Calculated properties

Within RPBE//r²SCAN+rVV10, the etch step (*O)3Si(NH2) + HF(g) → (*O)2SiF(NH2) + *OH (HF breaking the Si-O back bond) on SiO2(101) surface in the α-cristobalite phase with a silanol number of 4.9 OH/nm² (single silanols) (1.63 nm² cell) (remark: r2SCAN+rVV10 missed its lab check on barriers; a higher saddle may lie on the way) is found to have an activation energy from the adsorbed state of 1.59 eV, an ETS (relative to separated reactants) of 1.02 eV and an energy barrier for the reverse reaction of 0.15 eV. The etch step (*N)2SiF2 + CH3F(g) → (*N)SiF3 + *N(CH3) (CH3F breaking the Si-N back bond; once the site has reacted with 1 HF) on a-Si3N4 with coverages of 4.3 nm⁻² for F and 4.3 nm⁻² for NH (at the Si that starts bonded to F at 1.58, F at 1.58, N at 1.72 and N at 1.74 Å, whose 1.72 Å bond breaks, 1.16 nm² cell) was studied in HSE06-D3(BJ)//r²SCAN+rVV10 (remark: r2SCAN+rVV10 missed its lab check on barriers; its edge-sharing tetrahedra may be unusually reactive; one patch of a glass that a learned potential made; one site of one small amorphous model; the surface is metastable, as it has a lower form), where its activation energy from the adsorbed state equals 3.06 eV, its ETS (relative to separated reactants) equals 2.70 eV, its energy barrier for the reverse reaction equals 3.66 eV and its overall activation barrier ΔE‡ (largest uphill difference between any state and a subsequent one) equals 3.06 eV. Within r²SCAN+rVV10, the etch step (*Si)2(*SiF)Si• + Cl2(g) → (*Si)2(*SiF)SiCl + Cl(g) (the dangling bond taking Cl from Cl2) on silicon (100)-(2×1) with a single fluorine on each dimer atom (1.18 nm² cell) (remark: this method missed its lab check on barriers; no saddle was found; semilocal DFT tends to lower or remove radicals' barriers; the barrier from the intact adsorbed state is unknown; the path was followed in a higher electronic state) is found to have an activation barrier relative to the initial state of 0.00 eV. The reaction SiH3CH3(g) → SiH3* + CH3* (dissociative adsorption; SiH3 goes to the Ge atom and CH3 to the Si atom) at neighbouring atoms of two dimers in one row (bare Si and bare Ge) on otherwise hydrogen-terminated Si(001) 2x1 surface (2.36 nm² cell) was studied in rev-vdW-DF2//r²SCAN+rVV10 (remark: r2SCAN+rVV10 missed its lab check on barriers), where its activation energy from the adsorbed state equals 1.17 eV, its TS energy vs. separated reactants equals 0.50 eV and its activation energy for the back reaction equals 2.77 eV. The reaction O-H* + Ti(OiPr)4 → O-Ti(OiPr)3* + iPrOH (first ligand exchange) on a-HfO2 with 6.7 OH/nm² (1.19 nm² cell) was studied in rev-vdW-DF2//r²SCAN+rVV10 (remark: r2SCAN+rVV10 missed its lab check on barriers; crowded by its periodic images; one patch of a glass that a learned potential made), where its activation energy from the adsorbed state equals 0.38 eV, its TS energy vs. separated reactants equals -1.72 eV and its reverse barrier height with respect to the products in their adsorbed state equals 0.20 eV. The reaction MoCl5 → MoCl4* + Cl* (dissociative adsorption) on bare Re(0001) (1.05 nm² cell) was studied in r²SCAN+rVV10 (remark: this method missed its lab check on barriers; no saddle was found; the barrier from the intact adsorbed state is unknown), where its activation barrier from the start of the path equals 0.00 eV. The etch step (*Ge)(*GeH)2GeF + HF(g) + HF(g) → (*Ge)(*GeH)GeF2 + *GeH2 + HF(g) (HF breaking the Ge-Ge chain bond, with a second HF as the proton's relay) on H-covered Ge(110) with one adatom bound to each topmost Ge (1.36 nm² cell) was studied in rev-vdW-DF2//r²SCAN+rVV10 (remark: r2SCAN+rVV10 missed its lab check on barriers), where its activation energy from the adsorbed state equals 2.13 eV, its ETS (relative to separated reactants) equals 1.29 eV and its energy barrier for the back reaction from the adsorbed product complex equals 1.12 eV. Within RPBE//r²SCAN+rVV10, the reaction SiH4(g) → SiH3* + H* (dissociative adsorption) at the two atoms of one dimer (bare Si and bare Si) on clean Si(001)-2×1 with a single C atom at the nearest non-bonded equivalent surface site (2.36 nm² cell) (remark: r2SCAN+rVV10 missed its lab check on barriers) is found to have an activation energy from the adsorbed state of 0.23 eV, a TS energy vs. separated reactants of 0.23 eV and an activation energy for the back reaction of 1.96 eV.